Calculated properties

DFT-r2SCAN gives a freestanding (111) thin film (t = 0.84 nm) of PtAl (P2₁3) (12 atomic layers, unlike faces with the top one Pt-terminated and cut 0.87 Å above the next Al layer) an optimized spacing between layers 1 and 2, counted from the top surface of 0.597 angstrom, an optimized spacing between layers 2 and 3, counted from the top surface of 0.826 angstrom and an optimized spacing between layers 3 and 4, counted from the top surface of 0.962 angstrom. DFT-r2SCAN predicts that a free-standing 4.02 nm thick (110) film of IrAl (Pm-3m) (19 atomic layers) has an optimized spacing between layers 1 and 2, counted from the top surface of 2.145 angstrom, an optimized spacing between layers 2 and 3, counted from the top surface of 2.113 angstrom and an optimized spacing between layers 3 and 4, counted from the top surface of 2.116 angstrom.